DFT results

We ran r²SCAN on the O self-interstitial in Co3CaAs8O16 in P2/m and found that its binding energy of one added O atom is 1.00 eV, its volume that one added O atom takes up is 2.8 Å³, its change of the cell's net moment with one O atom added is 0.00 μB and its size of the change of volume on adding one O atom is 2.8 Å³.
When the O self-interstitial in Fe8Sr11BaO24 in Cm is calculated with r2SCAN+U (remark: may include the filling of a band), the binding energy of one added O atom is 0.38 eV.